DFT results

formula	system	method	remark	harmonic frequency [cm⁻¹]	ν_anh (Morse estimate) [cm⁻¹]	harmonic frequency with H replaced by D [cm⁻¹]
α-cristobalite SiO2(101) with 4.9 single silanols per nm²	band of the O-H stretch of OH bonded to Si (the higher in wavenumber of 2 such; one mode per cell) at the reacting site after the step Zn-O-H* + HfCl4 → Zn-O-HfCl3* + HCl (earlier: ZnMe2 binds at O-H and loses Me as CH4, then H2O replaces the grafted group's Me with OH, releasing CH4), 1.6 nm² cell	r2SCAN+rVV10	such values missed their lab check in r2SCAN+rVV10; the product may have lower forms	3828	3643	2788